Computed values

Crystal & Symmetry & Case & Theory & Electronic DOS in a window of about ±0.4 eV centered on the Fermi energy [states/eV per atom] & Total magnetization of the cell [μB] & Largest local magnetic moment (spin contribution) [μB] \\
\hline
SrRh2O6 & P-31m & neutral O vacancy, 27-atom cell & GGA-PBEsol & 0.727 & 0.000 & 0.000 \\